{"compound": "rhombohedral copper scandium selenide CuScSe2", "space_group": "R3m", "method": "Boltzmann equation in the hybrid HSE06", "relative weight of the Wigner coherence term in κ_lat at 300 K (BTE with the HSE06 hybrid functional) [%]": 6.16, "anisotropy factor κ_lat(max)/κ_lat(min) at T = 300 K from the BTE with the HSE06 hybrid functional": 1.37, "lattice thermal conductivity along the least conductive direction at 300 K (BTE, HSE06) [W/m·K]": 1.93, "mean frequency-normalised phonon linewidth at 300 K from HSE06 Boltzmann transport [%]": 6.92, "directionally averaged HSE06 κL at 300 K [W/m·K]": 2.41}
{"compound": "tetragonal potassium mercury oxide K2HgO2", "space_group": "I4/mmm", "method": "Boltzmann equation in the hybrid HSE06", "relative weight of the Wigner coherence term in κ_lat at 300 K (BTE with the HSE06 hybrid functional) [%]": 5.92, "anisotropy factor κ_lat(max)/κ_lat(min) at T = 300 K from the BTE with the HSE06 hybrid functional": 1.54, "lattice thermal conductivity along the least conductive direction at 300 K (BTE, HSE06) [W/m·K]": 2.06, "mean frequency-normalised phonon linewidth at 300 K from HSE06 Boltzmann transport [%]": 6.18, "directionally averaged HSE06 κL at 300 K [W/m·K]": 2.43}